DFT results

EAM (force field) predicts that Ni3Cu5 (space group P4mm) has a K$_{0}$ of 150 GPa.
DFT-PBEsol gives Ca$_{7}$Sb$_{3}$O$_{2}$ (space group I4/mmm, #139) (lattice parameters set to Ca$_{7}$Bi$_{3}$O$_{2}$ values) a K$_{0}$ of 43 GPa.